DFT results

Calculations on tetragonal InO4Zn3 (space group I-42m) with r2SCAN meta-GGA yield a cell volume per atom of 13.0 Å³/atom. With HSE06 hybrid DFT, we obtain for Ti2SiMoC4 (space group P3m1) a calculated band gap of 0.00 eV. With r2SCAN meta-GGA, we obtain for hexagonal Ag3B (space group P6322) a phonon-limited in-plane resistivity ρab at 300 K of 115.0 uOhm cm, a ρc (phonon-limited, 300 K) of 68.05 uOhm cm, an electron-phonon interaction constant lambda of 0.500 and an electron MFP at 300 K of 8.425 nm. With HSE06 hybrid DFT, we obtain for monoclinic Ba2GeS2Se2 (space group P21/m) a calculated band gap of 2.90 eV.